Relaxed structures from a DFT study of the etch step (*Br)(*O)(*OH)2AlBr2 → the surface without it + AlBr3(g) (AlBr3 leaving; once the site has reacted with 3 HBr) on bare amorphous Al2O3

They can include metastable forms, forms that only their symmetry keeps from distorting, and reference structures, such as a clean host or a free molecule. Many lattices were held, and may come from another functional. Learned potentials proposed many of the starting structures, and made any amorphous part.

A slab (36 Al, 3 Br, 9 H and 57 O atoms), relaxed in r2SCAN+rVV10 with the first 52 atoms held:
105
Lattice="10.3634 0 0 -0.0736 10.699 0 0 0 27.5" pbc="T T F"
H 0.559 4.656 6
H 9.607 0.713 6.199
H 5.632 10.403 6.731
O 0.467 5.129 6.829
O 9.748 10.666 6.761
H 9.216 6.821 7.071
O 5.081 10.394 7.52
H 5.85 3.325 7.611
H 1.074 0.032 7.696
O 8.667 6.339 7.703
O 9.895 2.857 7.856
O 7.309 9.059 7.923
O 7.394 1.112 8.008
O 5.21 2.731 8.013
O 2.407 3.369 8.13
Al 9.449 4.684 8.081
Al 1.776 5.05 8.104
O 2.843 6.349 8.106
Al 8.641 10.293 8.097
O 1.708 0.529 8.281
Al 1.059 2.227 8.485
Al 5.694 1.061 8.626
O 7.882 4.029 8.639
O 9.609 8.793 8.656
Al 8.473 2.212 8.85
Al 5.698 9.097 8.78
Al 8.071 7.672 8.858
O 3.776 9.044 9.201
Al 3.864 3.176 9.336
O 0.419 4.942 9.326
O 9.387 0.712 9.424
Al 3.141 7.388 9.432
O 4.031 1.361 9.509
O 6.329 7.542 9.528
Al 2.936 10.63 9.5
O 5.972 10.427 9.972
Al 6.879 4.149 10.114
O 0.801 2.328 10.245
O 5.134 4.168 10.174
Al 10.305 8.272 10.16
O 1.593 7.613 10.329
O 9.011 7.104 10.36
O 7.605 2.534 10.503
O 2.728 4.054 10.619
Al 0.226 0.58 10.739
O 4.096 6.629 10.674
Al 0.954 4.024 10.781
O 1.936 10.629 10.955
O 7.274 5.504 11.122
Al 5.875 6.843 11.183
O 9.971 9.604 11.252
Al 4.009 4.947 11.604
Al 5.861 10.133 11.673
Al 8.949 6.048 11.779
O 10.148 4.642 11.924
Al 8.092 1.843 11.988
Al 1.84 7.143 12.022
O 9.773 1.441 12.166
O 6.243 8.41 12.156
O 7.265 0.365 12.439
O 0.069 7.219 12.432
O 5.213 5.952 12.647
O 4.388 10.593 12.562
O 4.544 3.458 12.682
O 2.471 5.621 12.668
Al 2.485 10.436 12.667
O 2.551 8.555 12.803
Al 10.251 8.883 13.116
O 2.248 1.577 13.287
O 7.53 2.796 13.443
O 0.79 10.371 13.493
Al 0.461 1.389 13.614
O 8.58 5.602 13.634
Al 10.188 4.794 13.716
Al 6.884 8.373 13.809
O 8.559 8.973 13.768
Al 3.453 2.667 13.858
Al 5.854 3.247 13.852
Al 7.904 10.594 14.026
O 10.324 3.066 14.183
Al 4.846 0.05 14.339
Al 5.076 6.096 14.358
O 4.959 1.811 14.541
Al 2.396 5.431 14.496
Al 2.625 8.404 14.607
O 6.341 9.928 14.589
O 9.039 0.969 14.836
Al 8.732 2.666 14.78
O 6.498 7.063 14.833
O 0.855 8.226 14.782
O 3.121 3.963 14.908
O 6.016 4.662 14.891
O 0.75 5.63 14.865
O 3.511 6.815 14.892
O 3.413 9.896 14.939
H 0.596 7.303 15.024
Al 7.602 5.563 15.135
O 8.289 3.948 15.865
O 8.355 6.475 16.55
H 7.85 7.297 16.66
H 8.582 3.969 16.818
Br 1.189 6.971 17.93
Al 9.355 6.423 18.106
Br 9.14 4.231 18.828
Br 8.161 7.948 19.304

A slab (35 Al, 9 H and 57 O atoms), relaxed in r2SCAN+rVV10 with the first 52 atoms held:
101
Lattice="10.3634 0 0 -0.0736 10.699 0 0 0 27.5" pbc="T T F"
H 0.559 4.656 6
H 9.607 0.713 6.199
H 5.632 10.403 6.731
O 0.467 5.129 6.829
O 9.748 10.666 6.761
H 9.216 6.821 7.071
O 5.081 10.394 7.52
H 5.85 3.325 7.611
H 1.074 0.032 7.696
O 8.667 6.339 7.703
O 9.895 2.857 7.856
O 7.309 9.059 7.923
O 7.394 1.112 8.008
O 5.21 2.731 8.013
O 2.407 3.369 8.13
Al 9.449 4.684 8.081
Al 1.776 5.05 8.104
O 2.843 6.349 8.106
Al 8.641 10.293 8.097
O 1.708 0.529 8.281
Al 1.059 2.227 8.485
Al 5.694 1.061 8.626
O 7.882 4.029 8.639
O 9.609 8.793 8.656
Al 8.473 2.212 8.85
Al 5.698 9.097 8.78
Al 8.071 7.672 8.858
O 3.776 9.044 9.201
Al 3.864 3.176 9.336
O 0.419 4.942 9.326
O 9.387 0.712 9.424
Al 3.141 7.388 9.432
O 4.031 1.361 9.509
O 6.329 7.542 9.528
Al 2.936 10.63 9.5
O 5.972 10.427 9.972
Al 6.879 4.149 10.114
O 0.801 2.328 10.245
O 5.134 4.168 10.174
Al 10.305 8.272 10.16
O 1.593 7.613 10.329
O 9.011 7.104 10.36
O 7.605 2.534 10.503
O 2.728 4.054 10.619
Al 0.226 0.58 10.739
O 4.096 6.629 10.674
Al 0.954 4.024 10.781
O 1.936 10.629 10.955
O 7.274 5.504 11.122
Al 5.875 6.843 11.183
O 9.971 9.604 11.252
Al 4.009 4.947 11.604
Al 5.857 10.123 11.671
Al 8.927 6.031 11.789
O 10.17 4.67 11.918
Al 8.089 1.842 11.993
Al 1.827 7.148 12.061
O 9.77 1.4 12.172
O 6.248 8.409 12.161
O 7.258 0.363 12.434
O 0.065 7.281 12.48
O 5.225 5.927 12.629
O 4.378 10.569 12.55
O 4.533 3.443 12.673
O 2.485 5.623 12.656
Al 2.473 10.386 12.727
O 2.492 8.518 12.94
Al 10.112 8.967 12.927
O 2.224 1.509 13.334
O 7.527 2.768 13.457
O 8.57 5.573 13.587
O 0.736 10.288 13.557
Al 0.426 1.346 13.654
Al 10.192 4.799 13.722
O 8.54 9.003 13.745
Al 3.438 2.642 13.845
Al 6.874 8.383 13.832
Al 5.852 3.259 13.85
Al 7.887 10.617 14.037
O 10.315 3.056 14.167
Al 4.87 0.072 14.319
Al 5.112 6.069 14.344
O 4.963 1.818 14.529
Al 2.407 5.426 14.491
O 6.347 9.948 14.603
O 9.066 0.968 14.832
Al 8.732 2.674 14.795
O 0.773 5.626 14.841
O 6.484 7.066 14.814
Al 2.723 8.378 14.755
O 3.106 3.934 14.895
O 6.059 4.657 14.889
O 3.571 6.764 14.9
O 3.457 9.931 14.934
Al 7.648 5.637 15.15
O 1.231 8.249 15.607
O 8.269 3.883 15.931
H 0.943 9.06 16.03
H 9.524 6.579 16.199
O 8.601 6.371 16.397
H 8.846 4.273 16.609
